We ran r2SCAN on OsCrBa₂O₆ (space group No. 225) and found that its ρ is 8.03 g/cm^3, its energy above the lowest-energy combination of other phases is 22 meV/atom and its energy of cohesion is 5.66 eV atom⁻¹.

When Nb₈Bi₂SrO₈F₃₂ (space group No. 3) is calculated with r2SCANh, the cell volume per atom is 16.6 Å³/atom.

We ran r2SCAN on OsSc₂B₂ (space group No. 65) and found that its magnetization M is 0.00 μB per atom.

We ran r2SCAN on cubic perovskite BaNbO3 (space group Pm-3m) and found that its minimum over directions of the r2SCAN phonon-limited resistivity ρ at 300 K is 9.94 μΩ·cm, its ρ_max/ρ_min over crystal directions in r2SCAN is 1.00, its phonon contribution to the electrical resistivity at 77 K (Ziman formula) is 0.51 μΩ·cm, its temperature coefficient of the phonon-limited resistivity at 300 K in r2SCAN is 0.504 % per K, its r2SCAN Drude scattering time τ at 300 K is 22.6 fs and its r2SCAN plasma frequency is 4.67 eV.

We ran r2SCAN on SnZn₂CsP₃ (space group No. 131) and found that its calculated E_g is 0.00 eV.

We ran HSE06 on Ga₂GeSbAs (space group No. 44) and found that its calculated E_g is 0.69 eV.

We ran r2SCAN+rVV10 on Cs₂TeSe₂ (space group No. 36) and found that its B_0 is 16 GPa.

When Zr₂NH₂ (space group No. 164) is calculated with r2SCAN, the cell volume per atom is 10.2 Å³/atom.

We ran PBEsol on AgBa₂N (space group No. 63) and found that its ΔH_f is -0.39 eV atom⁻¹.

When the (102) surface of La2Si2As2P3H (space group P21) is calculated with r2SCAN, the VBM depth below vacuum is 4.48 eV.

When Sn₂SrS₃ (space group No. 44) is calculated with r2SCAN+rVV10, the B_0 is 45 GPa.

We ran r2SCAN, intrinsic part, bands filled at 300 K on Ta₃C₂ (space group No. 167) and found that its spin Hall conductivity (r2SCAN) is -767 ħ/e S/cm and its SHC for spin along the spin-current direction (r2SCAN) is 329 ħ/e S/cm.

We ran r2SCAN+rVV10 on MgGa2GeN4 (space group I-42m) and found that its ΔH_f is -0.72 eV atom⁻¹.

When Nb₂ZrC₃ (space group No. 164) is calculated with r2SCAN, the ρ(300 K) for 8 nm × 8 nm wire from r2SCAN is 56.9 μΩ·cm.

We ran r2SCAN, quasi-harmonic to first order on In₈Zn₃Ag₆Eu₂ (space group No. 166) and found that its direction-averaged linear expansion coefficient α_L(300 K) computed with the r2SCAN functional is 24.0 ppm/°C, its average Grüneisen parameter at 300 K (r2SCAN) is 2.42 and its constant-volume thermal pressure coefficient at 300 K from the r2SCAN functional is 4.67 MPa/K.

When Sr4Au2BiAs (space group P4/mmm) is calculated with HSE06, the calculated direct band gap is 0.46 eV.